When a neutral H interstitial in Ta2TiC3 (Immm) (30-atom cell) is calculated with revTPSS, the electronic DOS in a window of about ±0.4 eV centered on the Fermi energy is 0.285 states/eV per atom. We ran GGA-PBE on tetragonal barium zirconium niobium oxide Ba2ZrNbO6 (P4/mmm) and found that its electronic DOS in a window of about ±0.4 eV centered on the Fermi energy is 0.211 states/eV per atom. When Sn2Si2CGe3 (Pmm2) is calculated with GGA-PBE, the electronic DOS in a window of about ±0.4 eV centered on the Fermi energy is 0.125 states/eV per atom. We ran r²SCAN on a neutral hafnium vacancy defect (Vac(Hf)) (6-fold site) in trigonal Hf2S2SeTe (P3m1) (24-atom cell) (remark: doubtful: the cell, or its vacuum, may be too small for this result) and found that its electronic DOS in a window of about ±0.4 eV centered on the Fermi energy is 0.166 states/eV per atom.